Computed values

compound	symmetry	case	expt.	theory	formation energy [eV per atom]
Ta₂Co₃Be	P6₃/mmc	-	-	r2SCAN	-0.17
Al (aluminium)	P6₃/mmc	-	-	r2SCAN	0.01
Zr₃₆In₁₈N₁₉	P3m1	-	-	r2SCAN	-1.21
Ti₁₂V₂Mo₂N₁₅	Immm	-	-	r2SCAN	-1.67
SrPd₂Pt₃	P6/mmm	-	-	r2SCAN	-0.57
SrScGe	I4/mmm	-	-	r2SCAN	-0.70
Bi₂₃MoAs₈Te₂₄	Cm	-	-	r2SCAN+rVV10	-0.11
Zr₃Ru₂Pb₂	I4/mmm	-	-	PBEsol	-0.33
Ba₂Ni₂Sn₃Sb	Pmma	-	-	r2SCAN	-0.57
Ag₃NbO₄	P1̄	-	-	r2SCAN	-1.31
Hf₁₆Ni₃₁AgAl₁₆	I4̄3m	-	-	r2SCAN	-0.61
Ag₂In₈As₇Te₃	P1	-	-	r2SCAN	-0.32
ScTa₄₀Sb₈Se₈	P4/mmm	-	-	r2SCAN	-0.30
BaBeO₂	Cmce	-	-	HSEsol	-2.85
B2As3S2	P3	-	-	r2SCAN+rVV10	-0.27
Os₂As₃Se	C2/m	-	-	r2SCAN+rVV10	-0.27
Ni₅Be₄Si₂	Immm	-	-	LDA	-0.51
ordered Ba₀.₂Ca₀.₈Te	R3̄m	-	-	r2SCAN+rVV10	-1.95
WO3	R3c	-	WO3 (P21/c): formation enthalpy -201.45 kcal/mol (298 K, yellow form)	r2SCAN+U	-2.19
La₆MgAl₃AsSe₁₃	P3	-	-	r2SCAN	-1.82
Cu₄Te₂SI	I4̄2m	-	-	r2SCAN	-0.16
Mg₃Pt₅Ge	P4/nmm	-	-	r2SCAN	-0.73
Y₆Ge₂RuS₁₄	P3	-	-	r2SCANh	-1.77
Ti2NbAl3	Cmmm	-	-	r2SCAN	-0.43
Sr₉C₂₈O₆	P3̄	-	-	r2SCAN+rVV10	-0.83
Ca₆BeZn₁₄Sb₁₄	P3	no spin	-	HSEsol	-0.45
AgNiO₂ (silver nickel oxide)	P2₁/m	-	-	r2SCAN	-0.71
Bi₄Co₆O₁₉	I23	-	-	r2SCAN	-1.11
NbTeSI₂	P1̄	-	-	r2SCAN+rVV10	-0.62
Ti₃Ru₂Pb₂	I4/mmm	-	-	r2SCAN	-0.37
AcNiC2	Pmc21	-	-	r2SCAN	-0.23
Cs₂Ni₅Al₂O₆(AsO₄)₂	P1̄	-	-	r2SCAN+U+rVV10	-1.85